Computed values

- OH-covered a-SiO2 with 4.1 OH sites per nm², reaction (O)2Al(OiPr)* + H2O → (O)2Al(OH)* + iPrOH (co-reactant's ligand exchange; following O-H* + AlMe2(OiPr) → O-AlMe(OiPr)* + CH4 and then O-H* + O-AlMe(OiPr)* → (O)2Al(OiPr)* + CH4; the grafted Al is bonded to two O, one OH and one Si of the surface), cell area 1.45 nm²: r²SCAN+rVV10 (remark: one patch of a glass that a learned potential made) H-O distance at the transition state (a bond that the reaction forms) 1.29 Å, Al-O distance at the transition state (a bond that the reaction forms) 1.84 Å, O-H distance at the transition state (a bond that the reaction breaks) 1.19 Å, Al-O distance at the transition state (a bond that the reaction breaks) 1.79 Å, lower bound on the transition state's imaginary frequency 969 cm-1